Q: What does r²SCAN+rVV10 give for Al4SnSe7 in Pc?
A: The energy separation between the two highest valence bands is 0.00 eV.

Q: What does r²SCAN+rVV10 give for Rb2VTe2S in P-1?
A: The energy separation between the two highest valence bands is 0.34 eV.

Q: What does r2SCAN give for K3LaTe2O9 in P63/mmc?
A: The energy separation between the two highest valence bands is 0.00 eV.

Q: What does r²SCAN+rVV10 give for Cs5SiAs3 in Pnma?
A: The energy separation between the two highest valence bands is 0.00 eV.

Q: What does r²SCAN+U give for Ca3CoScO6 in R-3c?
A: The energy separation between the two highest valence bands is 0.21 eV.

Q: What does r2SCAN give for LiBaLuS3 in Cmcm?
A: The energy separation between the two highest valence bands is 0.01 eV.

Task: estimate the r²SCAN+rVV10 result for C20H11N3 in P-1.
Answer: energy separation between the two highest valence bands 0.14 eV

Q: What does r2SCAN give for Ga2GeO5 in Cmcm?
A: The energy separation between the two highest valence bands is 0.00 eV.

Q: What does r2SCAN give for Ba2TiSnO6 in Fm-3m?
A: The energy separation between the two highest valence bands is 0.00 eV.

Task: estimate the r2SCAN result for CaSbF5 in C2/c.
Answer: energy separation between the two highest valence bands 0.64 eV

Q: What does r2SCAN give for MgB2S4 in P21/c?
A: The energy separation between the two highest valence bands is 0.00 eV.

Task: estimate the r2SCAN result for silver potassium carbonate in Pcca.
Answer: energy separation between the two highest valence bands 0.00 eV

Q: What does r²SCAN+rVV10 give for Cs3PbCd2Cl9 in P-3m1?
A: The energy separation between the two highest valence bands is 1.17 eV.

Task: estimate the r²SCAN+rVV10 result for Bi5O7Br in Cmce.
Answer: energy separation between the two highest valence bands 0.00 eV

Task: estimate the r²SCAN+rVV10 result for C4H22Cl3NdO10 in P-1.
Answer: energy separation between the two highest valence bands 0.11 eV

Task: estimate the r²SCAN+rVV10 result for Ca6PN2I3 in C2/m.
Answer: energy separation between the two highest valence bands 0.00 eV